[r²SCAN with HSE06 band edges] beta-BaCu4S3, point defect Mg_Cu, frac. coords [0, 0.5, 0.13], Wyckoff symbol 8f (remark: The perfect crystal gains by a distortion that a defect or a carrier set off in another calculation, so it is probably unstable at 0 K, and these numbers are for the undistorted form): (+/0) CTL above the VBM = 0.87 eV, (+/0) CTL below the CBM = 0.01 eV
[HSE06 hybrid DFT] Ba2ScO3F (I4mm, #107), point defect Cr_Sc: (0/−) CTL above the VBM = 4.12 eV, (0/−) CTL below the CBM = 0.92 eV
[HSE06 hybrid DFT] trigonal cesium bismuth bromide, point defect Sn_Bi: (+/0) CTL above the VBM = 1.45 eV, (+/0) CTL below the CBM = 1.68 eV, (0/−) CTL above the VBM = 1.56 eV, (0/−) CTL below the CBM = 1.57 eV
[r²SCAN with HSE06 band edges] ordered Cd0.125Zn0.875Se (F-43m, #216), point defect F_Se, atomic position 16e: 0.87, 0.87, 0.87: (+/−) CTL above the VBM = 1.77 eV, (+/−) CTL below the CBM = 0.44 eV